At the scalar-relativistic Hartree-Fock level, an isolated pair of neutral C and Al atoms (lowest electronic state found, relative to the separate atoms) (remark: not checked against measurements) shows an interaction energy at a separation of 1.3 Å of 5.940 eV, an interaction energy at a separation of 1.4 Å of 2.789 eV, an interaction energy at a separation of 1.5 Å of 0.464 eV and an interaction energy at a separation of 1.6 Å of -1.033 eV.
According to scalar-relativistic PBE0, an isolated Rh⁰–Rh⁰ atom pair (lowest electronic state found, relative to the separate atoms) (remark: not checked against measurements) has an interaction energy at a separation of 0.8 Å of 549.1 eV, an interaction energy at a separation of 0.9 Å of 320.6 eV, an interaction energy at a separation of 1 Å of 191.7 eV, an interaction energy at a separation of 1.1 Å of 116.2 eV, an interaction energy at a separation of 1.2 Å of 70.91 eV and an interaction energy at a separation of 1.3 Å of 43.27 eV.